Within r2SCAN+rVV10 with HSE06 band edges, I-42d ZnSnP2(110) on F-43m AlAs(110) (remark: not checked against measurements) is found to have a band offset VBM(ZnSnP$_2$) − VBM(AlAs) of 0.21 eV and a band offset CBM(ZnSnP$_2$) − CBM(AlAs) of -0.05 eV. a GaP (110) [F-43m]/CsICl$_2$ (01-12) [R-3m] heterostructure was studied in r2SCAN+rVV10 with HSE06 band edges, where its band offset VBM(GaP) − VBM(CsICl$_2$) equals 0.77 eV and its band offset CBM(GaP) − CBM(CsICl$_2$) equals -0.22 eV. a Ga$_2$AsP (100) [P-4m2] [zincblende (110)]/ZnSe (110) [F-43m] heterostructure was studied in r2SCAN+rVV10 with dielectric-dependent hybrid r2SCAN band edges (remark: not checked against measurements), where its band offset VBM(Ga$_2$AsP) − VBM(ZnSe) equals 0.95 eV and its band offset CBM(Ga$_2$AsP) − CBM(ZnSe) equals 0.04 eV. a CuAlS$_2$ (103) [I-42d]/CuBSe$_2$ (103) [I-42d] heterostructure was studied in r2SCAN+rVV10 (remark: not checked against measurements), where its band offset VBM(CuAlS$_2$) − VBM(CuBSe$_2$) equals -0.66 eV and its band offset CBM(CuAlS$_2$) − CBM(CuBSe$_2$) equals -0.07 eV. Within r2SCAN+rVV10 with HSE06 band edges, F-43m ZnS(110) on Pnma Sb2S3(100) is found to have a band offset VBM(ZnS) − VBM(Sb$_2$S$_3$) of -0.29 eV and a band offset CBM(ZnS) − CBM(Sb$_2$S$_3$) of 1.33 eV. a GeS (001) [Pnma]/SrIn$_2$P$_2$ (0001) [P6$_3$/mmc] heterostructure was studied in r2SCAN+rVV10 with HSE06 band edges, where its band offset VBM(GeS) − VBM(SrIn$_2$P$_2$) equals -0.53 eV and its band offset CBM(GeS) − CBM(SrIn$_2$P$_2$) equals 0.15 eV. Within HSE06 hybrid DFT, I-42d ZnSiAs2(110) on I-42d ZnGeAs2(110) (remark: not checked against measurements) is found to have a band offset VBM(ZnSiAs$_2$) − VBM(ZnGeAs$_2$) of -0.24 eV and a band offset CBM(ZnSiAs$_2$) − CBM(ZnGeAs$_2$) of 0.41 eV. Within r2SCAN+rVV10 with HSE06 band edges, a BaZrO$_3$ (110) [Pm-3m]/LaInO$_3$ (001) [Pnma] heterostructure is found to have a band offset VBM(BaZrO$_3$) − VBM(LaInO$_3$) of -0.44 eV and a band offset CBM(BaZrO$_3$) − CBM(LaInO$_3$) of -0.11 eV. Within r2SCAN+rVV10 with HSE06 band edges, R-3m MgCN2(01-12) on Pa-3 MgTe2(100) is found to have a band offset VBM(MgCN$_2$) − VBM(MgTe$_2$) of -1.74 eV and a band offset CBM(MgCN$_2$) − CBM(MgTe$_2$) of 1.55 eV. Within HSE06 hybrid DFT, a ZnSnAs$_2$ (110) [I-42d]/CuBr (110) [F-43m] heterostructure (remark: not checked against measurements) is found to have a band offset VBM(ZnSnAs$_2$) − VBM(CuBr) of 0.48 eV and a band offset CBM(ZnSnAs$_2$) − CBM(CuBr) of -1.04 eV. Within r2SCAN+rVV10 with HSE06 band edges, Fd-3m Si(100) on Pna21 ZnGeN2(010) is found to have a band offset VBM(Si) − VBM(ZnGeN$_2$) of 2.27 eV and a band offset CBM(Si) − CBM(ZnGeN$_2$) of 0.12 eV. Within HSE06 hybrid DFT, an InSb (100) [F-43m]/CdTe (100) [F-43m] heterostructure, coincidence cell 2 is found to have a band offset VBM(InSb) − VBM(CdTe) of 0.48 eV. Experiment gives the interface of InSb with CdTe a valence band offset of 0.87 eV (in size). a ZnS (110) [F-43m]/CuAlS$_2$ (110) [I-42d] heterostructure, coincidence cell 3 was studied in r2SCAN+rVV10 with dielectric-dependent hybrid r2SCAN band edges (remark: this method missed its lab check), where its band offset VBM(ZnS) − VBM(CuAlS$_2$) equals -0.95 eV and its band offset CBM(ZnS) − CBM(CuAlS$_2$) equals -0.42 eV. F-43m ZnTe(110) on P-4m2 InGaAs2(100) [zincblende (110)] was studied in r2SCAN+rVV10 with dielectric-dependent hybrid r2SCAN band edges (remark: not checked against measurements), where its band offset VBM(ZnTe) − VBM(InGaAs$_2$) equals -0.34 eV and its band offset CBM(ZnTe) − CBM(InGaAs$_2$) equals 1.37 eV. an InGaAs$_2$ (112) [P-4m2] [zincblende (110)]/CuAlTe$_2$ (110) [I-42d] heterostructure, coincidence cell 2 was studied in r2SCAN+rVV10 with HSE06 band edges (remark: not checked against measurements), where its band offset VBM(InGaAs$_2$) − VBM(CuAlTe$_2$) equals 0.14 eV and its band offset CBM(InGaAs$_2$) − CBM(CuAlTe$_2$) equals -1.41 eV. a RbGeI$_3$ (100) [Pm-3m]/Sb$_2$S$_3$ (100) [Pnma] heterostructure was studied in r2SCAN+rVV10 with HSE06 band edges, where its band offset VBM(RbGeI$_3$) − VBM(Sb$_2$S$_3$) equals 1.31 eV and its band offset CBM(RbGeI$_3$) − CBM(Sb$_2$S$_3$) equals -0.12 eV. a BaGeF$_6$ (11-20) [R-3m]/MgCl$_2$ (0001) [P-3m1] heterostructure was studied in r2SCAN+rVV10 with HSE06 band edges, where its band offset VBM(BaGeF$_6$) − VBM(MgCl$_2$) equals -1.60 eV and its band offset CBM(BaGeF$_6$) − CBM(MgCl$_2$) equals -0.05 eV. Within r2SCAN+rVV10 with HSE06 band edges, a BP (100) [F-43m]/BiF$_3$ (010) [Pnma] heterostructure is found to have a band offset VBM(BP) − VBM(BiF$_3$) of 4.70 eV. a SrTe (100) [Fm-3m]/Y$_2$GeO$_5$ (10-1) [C2/c] heterostructure was studied in r2SCAN+rVV10 with HSE06 band edges, where its band offset VBM(SrTe) − VBM(Y$_2$GeO$_5$) equals 3.21 eV and its band offset CBM(SrTe) − CBM(Y$_2$GeO$_5$) equals -0.45 eV. Within r2SCAN+rVV10 with HSE06 band edges, Pnma GeSe(100) on R-3c ScBO3(10-14) is found to have a band offset VBM(GeSe) − VBM(ScBO$_3$) of 3.45 eV and a band offset CBM(GeSe) − CBM(ScBO$_3$) of -1.53 eV. Within r2SCAN+rVV10 with HSE06 band edges, an AgCu$_2$PS$_4$ (010) [Pmn2$_1$]/CaTe (100) [Fm-3m] heterostructure is found to have a band offset VBM(AgCu$_2$PS$_4$) − VBM(CaTe) of -0.83 eV and a band offset CBM(AgCu$_2$PS$_4$) − CBM(CaTe) of -0.36 eV. a MgGeAs$_2$ (110) [I-42d]/MgSiAs$_2$ (110) [I-42d] heterostructure was studied in HSE06 hybrid DFT (remark: not checked against measurements), where its band offset VBM(MgGeAs$_2$) − VBM(MgSiAs$_2$) equals 0.19 eV and its band offset CBM(MgGeAs$_2$) − CBM(MgSiAs$_2$) equals -0.04 eV. Within r2SCAN+rVV10, a CdSiAs$_2$ (110) [I-42d]/MgGeAs$_2$ (110) [I-42d] heterostructure (remark: not checked against measurements) is found to have a band offset VBM(CdSiAs$_2$) − VBM(MgGeAs$_2$) of 0.10 eV and a band offset CBM(CdSiAs$_2$) − CBM(MgGeAs$_2$) of 0.00 eV. an AlGaAs$_2$ (112) [P-4m2] [zincblende (110)]/CuGaSe$_2$ (110) [I-42d] heterostructure, coincidence cell 2 was studied in r2SCAN+rVV10 (remark: not checked against measurements), where its band offset VBM(AlGaAs$_2$) − VBM(CuGaSe$_2$) equals -0.23 eV and its band offset CBM(AlGaAs$_2$) − CBM(CuGaSe$_2$) equals 0.57 eV. Within r2SCAN+rVV10 with HSE06 band edges, a Sc$_2$Si$_2$O$_7$ (110) [C2/m]/MoO$_3$ (100) [Pnma] heterostructure is found to have a band offset VBM(Sc$_2$Si$_2$O$_7$) − VBM(MoO$_3$) of 1.34 eV and a band offset CBM(Sc$_2$Si$_2$O$_7$) − CBM(MoO$_3$) of 4.52 eV. a BeSiN$_2$ (010) [Pna2$_1$]/Sr$_2$Ge (100) [Pnma] heterostructure was studied in r2SCAN+rVV10 with HSE06 band edges, where its band offset VBM(BeSiN$_2$) − VBM(Sr$_2$Ge) equals -3.32 eV and its band offset CBM(BeSiN$_2$) − CBM(Sr$_2$Ge) equals 2.40 eV. Within r2SCAN+rVV10 with HSE06 band edges, a LiC (011) [Immm]/MnSe (100) [Fm-3m] heterostructure is found to have a band offset VBM(LiC) − VBM(MnSe) of -2.99 eV and a band offset CBM(LiC) − CBM(MnSe) of -0.54 eV. Within r2SCAN+rVV10, a Ge (110) [Fd-3m]/Si$_3$Ge (112) [P-4m2] [diamond structure (110)] heterostructure (remark: not checked against measurements) is found to have a band offset VBM(Ge) − VBM(Si$_3$Ge) of 0.52 eV and a band offset CBM(Ge) − CBM(Si$_3$Ge) of 0.43 eV. a Zn$_3$P$_2$ (001) [P4$_2$/nmc]/Si$_3$Ge (110) [P-4m2] [diamond structure (100)] heterostructure was studied in r2SCAN+rVV10 with HSE06 band edges, where its band offset VBM(Zn$_3$P$_2$) − VBM(Si$_3$Ge) equals -0.19 eV and its band offset CBM(Zn$_3$P$_2$) − CBM(Si$_3$Ge) equals 0.16 eV. Within r2SCAN+rVV10 with HSE06 band edges, a Ca$_3$WO$_6$ (001) [P2$_1$/c]/CuAlO$_2$ (10-10) [P6$_3$/mmc] heterostructure is found to have a band offset VBM(Ca$_3$WO$_6$) − VBM(CuAlO$_2$) of -1.77 eV and a band offset CBM(Ca$_3$WO$_6$) − CBM(CuAlO$_2$) of -0.65 eV. Within r2SCAN+rVV10 with HSE06 band edges, a PbTiO$_3$ (110) [Pm-3m]/SrTa$_2$O$_6$ (100) [Pnma] heterostructure is found to have a band offset VBM(PbTiO$_3$) − VBM(SrTa$_2$O$_6$) of 1.16 eV and a band offset CBM(PbTiO$_3$) − CBM(SrTa$_2$O$_6$) of -0.94 eV. Within r2SCAN+rVV10 with HSE06 band edges, I-42m Cu2ZnGeS4(001) on Pnma MoO3(100) is found to have a band offset VBM(Cu$_2$ZnGeS$_4$) − VBM(MoO$_3$) of 2.47 eV and a band offset CBM(Cu$_2$ZnGeS$_4$) − CBM(MoO$_3$) of 0.93 eV.